Simulation summary

[DFT-r2SCAN] hexagonal AlN (P6₃mc, #186), Al-site Ni at an a+c mixed threading dislocation (TMD), b = 1/3⟨11-23⟩, line direction [0001], slip plane (11̄00), lowest-energy core found, one defect every 10.0 Å along the line: nearest-neighbor distance of Ni in bulk, q = -1 = 2.00 angstrom, Löwdin atomic charge on Ni in the bulk (q = -1) = 1.26 e, m_Hirshfeld(Ni) in the bulk, q = -1 = 1.59 μB
[DFT-r2SCAN] Ni atom dissolved interstitially in amorphous ZnSnO₃, charge +2 e, most stable site in each amorphous cell, cell-averaged (remark: this method missed its lab check; a learned potential made the glass): shortest interatomic distance from Ni = 1.96 angstrom
[DFT-r2SCAN] extra Ni atom in organosilicate glass (SiCOH) with one methyl group to each Si, charge -1 e, most stable site in each amorphous cell, cell-averaged (remark: this method missed its lab check; the glass is a bond-switching model): shortest interatomic distance from Ni = 1.81 angstrom
[DFT-r2SCAN] GaP (F-43m), Ni on Ga's site at the Ga core of the 30° Shockley partial, Burgers vector 1/6⟨112⟩, line along ⟨110⟩, glide plane (111), core structure: glide set, with its core atoms paired along the line, one defect per 15.4 Å of line: distance between Ni and its closest neighboring atom at the core, charge 0 = 2.16 angstrom, Löwdin charge on Ni at the dislocation core in charge state 0 = 0.67 e, Hirshfeld moment on the Ni atom at the dislocation core (q = 0) = 0.71 μB, lowest-energy site to core center distance (q = 0) = 0.7 angstrom, Voronoi excess volume, before segregation, of its most favourable core site at charge 0 = 1.9 %
[DFT-r2SCAN] single Ni atom inserted into an amorphous SiCN:H network with 21 at.% H, charge +1 e, most stable site in each amorphous cell, cell-averaged (remark: this method missed its lab check; the glass is a bond-switching model; the guest binds to a flaw of the glass in some cells): shortest interatomic distance from Ni = 2.02 angstrom